Calculated properties

Within r²SCAN+rVV10 and r²SCAN, AgInSeS in No. 9 is found to have an electron polaron coupling constant α of 0.289, an electron polaron binding energy Ep of 7.8 meV, an electron-polaron mass m_pol of 0.10 m₀, a valence-band Fröhlich constant of 0.607, a polaron binding energy for holes of 17 meV and a mean polar LO phonon energy of 27 meV. Ca2InAlO5 in No. 36 was studied in DFT (r2SCAN), where its electron polaron coupling constant α equals 1.84, its electron polaron binding energy Ep equals 128 meV, its electron-polaron mass m_pol equals 0.54 m₀, its valence-band Fröhlich constant equals 5.45, its polaron binding energy for holes equals 406 meV and its mean polar LO phonon energy equals 68 meV. Cu4ZrSe4 in No. 121 was studied in DFT (r2SCAN), where its electron polaron coupling constant α equals 0.222, its electron polaron binding energy Ep equals 5.6 meV, its electron-polaron mass m_pol equals 0.48 m₀, its valence-band Fröhlich constant equals 0.337, its polaron binding energy for holes equals 8.5 meV and its hole-polaron mass m_pol equals 1.2 m₀. Within DFT (r2SCAN), Al5P3Se3 in Pmm2 is found to have an electron polaron coupling constant α of 0.499, an electron polaron binding energy Ep of 22 meV, an electron-polaron mass m_pol of 0.42 m₀, a valence-band Fröhlich constant of 0.935, a polaron binding energy for holes of 44 meV and a hole-polaron mass m_pol of 1.3 m₀. Within DFT (r2SCAN), scandium niobate (ScNbO4) in No. 12 is found to have an electron polaron coupling constant α of 2.57, an electron polaron binding energy Ep of 219 meV, an electron-polaron mass m_pol of 1.9 m₀, a valence-band Fröhlich constant of 7.98 and a mean polar LO phonon energy of 82 meV. ZnBe2Se3 in No. 9 was studied in DFT (r2SCAN), where its electron polaron coupling constant α equals 0.553, its electron polaron binding energy Ep equals 26 meV, its electron-polaron mass m_pol equals 0.41 m₀, its valence-band Fröhlich constant equals 0.727, its polaron binding energy for holes equals 35 meV and its mean polar LO phonon energy equals 47 meV. pyrite-type magnesium ditelluride was studied in r²SCAN+rVV10 and r²SCAN, where its electron polaron coupling constant α equals 0.500, its electron polaron binding energy Ep equals 16 meV, its electron-polaron mass m_pol equals 0.54 m₀ and its mean polar LO phonon energy equals 31 meV. Within DFT (r2SCAN), BiGeF7 in P21 is found to have an electron polaron coupling constant α of 5.34, an electron polaron binding energy Ep of 269 meV, a valence-band Fröhlich constant of 6.56 and a mean polar LO phonon energy of 46 meV. MgZnSe2 in No. 8 was studied in r²SCAN+rVV10 and r²SCAN, where its electron polaron coupling constant α equals 0.543, its electron polaron binding energy Ep equals 19 meV, its electron-polaron mass m_pol equals 0.19 m₀, its valence-band Fröhlich constant equals 1.30, its polaron binding energy for holes equals 47 meV and its hole-polaron mass m_pol equals 1.2 m₀. BaSrCu2S2F2 in No. 99 was studied in DFT (r2SCAN), where its electron polaron coupling constant α equals 2.01, its electron polaron binding energy Ep equals 72 meV, its electron-polaron mass m_pol equals 0.83 m₀, its valence-band Fröhlich constant equals 3.67, its polaron binding energy for holes equals 135 meV and its mean polar LO phonon energy equals 34 meV. Within DFT (r2SCAN), Nd2Si2O7 in P21/c is found to have an electron polaron coupling constant α of 5.27, an electron polaron binding energy Ep of 328 meV, a valence-band Fröhlich constant of 6.42 and a mean polar LO phonon energy of 57 meV. CaPdPt2O6 in No. 65 was studied in DFT (r2SCAN), where its electron polaron coupling constant α equals 1.13, its electron polaron binding energy Ep equals 50 meV, its valence-band Fröhlich constant equals 1.08, its polaron binding energy for holes equals 47 meV, its hole-polaron mass m_pol equals 2.3 m₀ and its mean polar LO phonon energy equals 44 meV. Cd4ZnSe5 in No. 160 was studied in r²SCAN+rVV10 and r²SCAN, where its electron polaron coupling constant α equals 0.373, its electron polaron binding energy Ep equals 9.8 meV, its electron-polaron mass m_pol equals 0.10 m₀, its valence-band Fröhlich constant equals 0.928, its polaron binding energy for holes equals 25 meV and its mean polar LO phonon energy equals 26 meV. Within r²SCAN+rVV10 and r²SCAN, silver(I) iodide (AgI) in No. 216 is found to have an electron polaron coupling constant α of 0.731, an electron polaron binding energy Ep of 11 meV, an electron-polaron mass m_pol of 0.22 m₀, a valence-band Fröhlich constant of 1.45, a polaron binding energy for holes of 22 meV and a hole-polaron mass m_pol of 1.1 m₀. Within DFT (r2SCAN), scheelite-type silver perrhenate is found to have an electron polaron coupling constant α of 2.90, an electron polaron binding energy Ep of 86 meV, an electron-polaron mass m_pol of 2.1 m₀, a valence-band Fröhlich constant of 4.81, a polaron binding energy for holes of 150 meV and a mean polar LO phonon energy of 28 meV. La3CuSnS7 in No. 173 was studied in DFT (r2SCAN), where its electron polaron coupling constant α equals 1.98, its electron polaron binding energy Ep equals 61 meV, its electron-polaron mass m_pol equals 1.7 m₀, its valence-band Fröhlich constant equals 2.42, its polaron binding energy for holes equals 73 meV and its hole-polaron mass m_pol equals 2.4 m₀.